Computed values

## Si(110):H, one H on each top Si atom, after substituting F for 2.4 H per nm², removal of one surface atom as SiF(g), 1.25 nm² surface cell
RPBE//r2SCAN+rVV10 results
remark: not checked against measurements; an upper bound
removal energy of the most easily removed site found, with surface species providing any ligands: 4.61 eV

## amorphous In-Ga-Zn oxide (In:Ga:Zn = 4:1:1), O atom (bonded to 4 In; 3.07 Å from the defect) at an O vacancy holding one H (charge -1; as H on metal; the missing O was bonded to 1 In and 2 Ga; nearest metals Zn at 1.7 Å, In at 1.8 Å, In at 2.3 Å, In at 2.4 Å and Ga at 3.5 Å)
DFT (r2SCAN) results
remark: such values missed their lab check; a learned potential made the glass; metals trap two of the electrons, and in HSE06 such forms are almost never as stable as charge +1
¹⁷O quadrupole coupling C_Q (eQV_zz/h): -1.94 MHz
quadrupolar asymmetry: 0.24

## aqueous half-reaction [Ru(NO3)(H2O)5]²⁺ + e⁻ ⇌ [Ru(NO3)(H2O)5]⁺, ligand, in any protonation state: nitrate
PBE0-D3(BJ)/SMD//B3LYP-D4 with no outer waters and a literature proton hydration energy results
remark: the same calculation in ωB97M-V/SMD missed its lab check; the method's mean absolute error on like measurements is 0.38 V
standard reduction potential on the SHE scale: 0.67 V

## Mo in Im-3m, jump of one solute Fe atom into a neighboring Mo vacancy, 2.73 Å jump with fractional vector 0.5, 0.5, 0.5
DFT (r2SCAN) results
remark: not checked against measurements
activation barrier for the jump: 0.92 eV

## B3-type AlN with cation-site occupancies of 8.33% Ca and 4.17% Ta, stress-free, Al42Ca4Ta2N48 SQS supercell, one configuration
r2SCAN+rVV10 results
Al effective coordination number: 3.9
mean bond length around Al: 1.899 angstrom
Ta effective coordination number: 4.0
mean bond length around Ta: 1.944 angstrom
Ca effective coordination number: 4.0
mean bond length around Ca: 2.236 angstrom

## gas-phase dissociative ionization e⁻ + LaCl2(NEtMe) → LaCl(NEtMe)⁺ + Cl + 2 e⁻
ωB97M-V//ωB97X-D3(BJ) results
remark: not checked against measurements
0 K thermochemical threshold energy: 10.50 eV

## ferroelectric orthorhombic hafnium(IV) oxide, sulfur dopant on an oxygen site (SO), Wyckoff 4a site with 3 Hf + 1 O neighbours, mean distance 2.21 Å, chemical potentials set to the elemental phases
r2SCAN with HSE06 band edges results
remark: not checked against measurements
formation energy with the Fermi level at midgap: 5.24 eV
energetically most favorable charge state, Fermi level halfway between VBM and CBM: 0.00 e

## layered hexagonal (held flat) AlN with Ga on 66.7% of the cation sites, stress-free, one quasi-random Ga32Al16N48 cell
DFT (LDA) results
remark: not checked against measurements
energy relative to the wurtzite phase: 419.3 meV per formula unit